Computed values

We ran PBE on O4 Ru1 W1(100) [No. 65] (10.2 Å thin film) and found that its workfunction is 5.58 eV.
When face-centered cubic gold(111) (7.1 Å thin film) is calculated with PW91, the workfunction is 5.19 eV. In experiments on it, the work function is 5.26 eV (fcc, single crystal, (111) face).
We ran r²SCAN on Ge3 Ir1 La1(100) [No. 107] (8.9 Å thin film) and found that its workfunction is 4.20 eV.
We ran LDA on a (111) film of Ir1 Si2 (slab thickness of about 10 Å) and found that its workfunction is 5.23 eV.
When FeB-type YNi(001) (10.8 Å thin film) is calculated with r²SCAN, the workfunction is 3.13 eV.
When Ru2 Ta1 Ti1(110) [No. 123] (6.6 Å thin film) is calculated with LDA, the workfunction is 4.58 eV.
When a (11-20) slab of AlB2 (aluminum diboride) [No. 191] (6.0 Å thin film) is calculated with PBEsol, the workfunction is 4.90 eV.
When an In dopant on a Sn site (In_{Sn}) in a sheet of SnO2 (tin dioxide) (8.33% In-doped) is calculated with PBE, the workfunction is 8.19 eV.